{"compound": "gas-phase dissociation CrCp(CO)(NO)⁺ → CrCp(CO) + NO⁺", "method": "ωB97M-V//ωB97X-D3(BJ)", "remark": "not checked against measurements; a ground state's spin is unsure; spin-contaminated", "energy change on dissociation at 0 K [eV]": 3.95}
{"compound": "the gas-phase dissociation ScCl3(py)⁺ → ScCl3⁺ + pyridine", "system": "py: pyridine", "method": "ωB97M-V//ωB97X-D3(BJ)", "remark": "not checked against measurements", "energy change on dissociation at 0 K [eV]": 2.90}